{"formula": "dimer-reconstructed Si(100)-(2×1) surface with each dimer atom capped by one Cl", "case": "etch step (*Si)2(*SiCl)SiCl + H(g) → (*Si)(*SiCl)SiHCl + *Si• (H• breaking the Si-Si back bond), 1.18 nm² cell", "xc": "HSE06-D3(BJ)//r²SCAN+rVV10", "remark": "this method missed its lab check on barriers; semilocal DFT tends to lower or remove radicals' barriers; the saddle may be that of another motion", "activation energy from the adsorbed state [eV]": 0.03, "saddle-point energy relative to the separated reactants [eV]": 0.00, "reverse barrier [eV]": 0.82, "overall barrier (largest rise from any state to a later one) [eV]": 0.03}
{"formula": "the reaction H2O2* → OOH* + H* on Rh(111) precovered with 9.9 CO per nm²", "case": "1.01 nm² cell", "xc": "harmonic transition-state theory on rev-vdW-DF2", "remark": "this method missed its lab check on clean surfaces' barriers", "log10 of the forward rate coefficient in s⁻¹ at 200 °C": 3.9, "log10 of the forward rate coefficient in s⁻¹ at 300 °C": 5.4, "log10 of the forward rate coefficient in s⁻¹ at 400 °C": 6.5, "decadic logarithm of the reactive sticking coefficient at 300 °C in the absence of blocking by the layer": -5.9}
{"formula": "polar o-HfO2 with 6.25% of the cations replaced by Ca and 3.12% of the O sites left vacant as compensation", "case": "(111) film at +2% biaxial strain, one quasi-random Hf30Ca2O62 cell, lowest unconstrained path found for polarization reversal in 32 formula units", "xc": "HSE06 on r²SCAN+rVV10 geometries", "calculated VBM–CBM gap (at the transition state) [eV]": 5.24}
{"formula": "N6 Ta5", "sg": "P6_3/mcm", "case": "interstitial In (In_i) diffusion", "xc": "r²SCAN", "remark": "not checked against measurements; the ideal crystal is unstable in this method; a lower path may be missing; may be a little too low, as the path may rely on the cell's periodic images", "barrier to long-range 3D migration [eV]": 6.37, "transition-state solution energy of In, highest saddle, vs. elemental bulk In [eV]": 11.00, "interstitial migration energy E_m along a path that never takes a substitutional site [eV]": 14.39}
{"formula": "clean InAs(110)", "case": "Cl atom (in Cl3Hf; bonded to Hf; Cl-Hf 2.29 Å) of the adsorbed product of the step HfCl4 → HfCl3* + Cl*, coverage 0.64 per nm²", "xc": "HSE06 ΔSCF on r²SCAN+rVV10 geometries", "remark": "not checked against measurements; the product may have lower forms", "Cl 2p3/2 binding energy shift relative to Cl bonded to Hf in gas-phase HfCl4 [eV]": -1.61}
{"formula": "IGZO (InGaZnO4)", "sg": "P2/m", "case": "Li_Zn-Li_Zn, Ga and Zn ordered in rows, charge -1, spin 1/2, about Cs symmetry, nucleus: In with 6 O at 2.14 to 2.26 Å, 3.06 Å from the atom with the most spin", "xc": "HSE", "remark": "the isotropic part lacks core polarization", "smallest-magnitude principal value of the ¹¹⁵In hyperfine tensor [MHz]": -18.2, "principal ¹¹⁵In hyperfine coupling constant of intermediate magnitude [MHz]": -18.2, "¹¹⁵In hyperfine A-tensor eigenvalue with the largest absolute value [MHz]": -19.8}
{"formula": "nickel monosilicide (NiSi)", "sg": "Pnma", "case": "vacancy-mediated migration of Hf, on Ni's site, paired with a vacancy of Ni, axes b < a < c", "xc": "optB86b-vdW on r²SCAN geometries", "remark": "not checked against measurements; an upper bound; activation energies built on it missed their lab check", "migration energy along [010] [eV]": 2.03, "upper limit of the migration energy within the (001) plane [eV]": 2.78, "upper bound on the 3D migration barrier [eV]": 2.78, "highest transition-state energy among the impurity hops, referenced to the ground-state impurity–vacancy complex [eV]": 0.69}
{"formula": "Mo in place of one Si atom 2.3 Å below the Mo/Si-terminated tetragonal MoSi2(110) surface", "xc": "rev-vdW-DF2", "height of Mo relative to the top atomic plane of the clean surface [Å]": -1.97, "Mo displacement from the ideal lattice site [Å]": 0.29, "distance between Mo and its nearest Mo neighbour [Å]": 2.40, "nearest-neighbor Mo–Si distance [Å]": 2.65, "net charge on molybdenum (Bader partitioning) [e]": 0.32, "maximum host-atom displacement Δr_max [Å]": 0.32}
{"formula": "antipolar orthorhombic (Pbca) ZrO2 doped with 6.25 cat.% Ca, charge-compensated by oxygen vacancies on 3.12% of the O sites", "case": "clamped to the polar phase's (001) plane at -2% biaxial strain, in its own lowest orientation, one quasi-random Zr30Ca2O62 cell", "xc": "r²SCAN", "remark": "not checked against measurements; the monoclinic phase is strongly distorted", "relative phase energy with the monoclinic film taken as zero [meV per formula unit]": -27.7}
{"formula": "Al1 Pt1", "sg": "P2_13", "case": "free-standing (100) slab, 1.22 nm thick,, 10 atomic layers, both faces Al/Pt-terminated and cut 0.92 Å above the next Al/Pt layer, with 4.2 H atoms/nm² adsorbed in an ordered layer on the top face, 300 K, current along the less conductive in-plane <100> axis", "xc": "RPBE on rescaled r²SCAN geometries", "remark": "not checked against measurements", "ballistic conductance divided by width (G_b/W) [G₀/nm]": 4.33, "ballistic Landauer conductance per cross-sectional area G/A [×10¹⁵ S/m²]": 0.272, "conductance per unit cross section relative to bulk in the ballistic limit": 1.17, "conductivity ratio σ/σ_bulk assuming equal, constant relaxation times": 0.987, "G_bal/G_bal,clean along the same crystal direction": 0.830}
{"formula": "α-aluminum oxide", "sg": "R-3c, rhombohedral", "case": "bismuth-on-aluminum substitution, charge -1, spin 1/2, about C3 symmetry, nucleus: O with 4 Al at 1.88 to 2.00 Å, 2.95 Å from the atom with the most spin, mean of 3 alike", "xc": "DD-PBE0 on HSE06 geometries", "¹⁷O hyperfine coupling (A_xx + A_yy + A_zz)/3 [MHz]": -53.4, "anisotropic ¹⁷O hyperfine coupling constant b (A∥ = a + 2b) [MHz]": -5.38, "¹⁷O C_Q [MHz]": 2.34, "site spin magnetisation (Voronoi-cell integration) [electrons]": 0.059}
{"formula": "Ga-Zn-O in the amorphous phase (Ga:Zn at. ratio 2:1)", "case": "O atom (bonded to 2 Ga and 1 Zn; 2.87 Å from the defect) at an O vacancy with one H 2.8 Å away (charge -1; as H on metal; the missing O was bonded to 2 Ga and 1 Zn; the metals nearest to the vacant site are Ga at 1.5 Å, Ga at 1.5 Å, Zn at 2.6 Å, Ga at 3.5 Å and Zn at 3.5 Å)", "xc": "r²SCAN", "remark": "such values missed their lab check; a learned potential made the glass; metals trap two of the electrons", "¹⁷O quadrupolar coupling constant C_Q [MHz]": 4.96, "electric field gradient asymmetry parameter": 0.30}